First-principles data

Calculations on the (110) facet of trirutile CrO6Ta2 [P4_2/mnm, no. 136] (top layer 3 O, then Cr2Ta4O6, from the bulk band edges) with r2SCAN yield a CBM depth below vacuum of 4.28 eV. Calculations on the (101) facet of P4SiSnZn2 [I-4, no. 82] (top layer Zn, then P, from the bulk band edges) with r2SCAN yield a CBM depth below vacuum of 3.78 eV.